compound; case; functional; remark; mean length of the stretching bonds [Å]; Cartesian force constant between the bond's two atoms (along the bond) [eV/Å²]
α-cristobalite SiO₂(101) surface with 4.9 single silanol groups per nm²; "band of the C-O stretch of CO bonded to Ru (the lower in wavenumber of 2 such; one mode per cell) at the reacting site after the step O-H* + RuCpEt(CO)2 → O-Ru(C5H5)(CO)2* + C2H6, 1.6 nm² cell"; r²SCAN+rVV10; the product may have lower forms; 1.151; 100.0